Calculated properties

## Li2O3Pt [C2/m]
SevenNet-0+D3(BJ) (machine-learned potential) results
mean atomic volume: 9 Å^3/atom

## Ag2Cr2MnS6 [C2/m], (010)-oriented surface, 10.2 Å thick film
HSE06 hybrid DFT results
E_vac − E_VBM: 5.8 eV

## C3Ti2Zr [I4/mmm], N incorporated on the C sublattice (next to 2 Ti and 4 Zr), 1/15 substitution
r2SCAN meta-GGA results
substitution energy: -2.5 eV

## O2Ti(B)
PBEsol+U results
computed maximum bandgap in the neighbourhood of the Fermi energy: 3.294 eV
computed energy of the lowest unoccupied state relative to the highest occupied state: 3.294 eV
experimental value: band gap = 3.0 eV (TiO2 (B), n-type)

## Sr2Ag3AlSn4 [P-4m2], neutral Ag vacancy (5-fold site), 30-atom cell
HSE06 hybrid DFT results
DOS within ~0.4 eV of E_F: 0.263 states/eV per atom

## Mo3Re2S10 [Cm], neutral Mo vacancy (site 2 of 3), periodic cell with 30 atoms
r2SCAN+D3(BJ) results
remark: doubtful: the average over energy may be far from the value at the Fermi level itself, and can even change the other way
DOS within ~0.4 eV of E_F: 0.175 states/eV per atom

## AsMoNi [P-62m], (10-10)-oriented surface, 20.6 Å thick film
r2SCAN meta-GGA results
mean nearest-neighbour distance: 2.360 Å
slab thickness between the outermost nuclei: 19.74 Å
minimum distance between any two atoms: 2.246 Å

## C6Nb4TaTi [P1], P incorporated on the C sublattice (next to 3 Nb, 1 Ta and 2 Ti), 1/18 substitution
HSE06 hybrid DFT results
DOS within ~0.4 eV of E_F: 0.264 states/eV per atom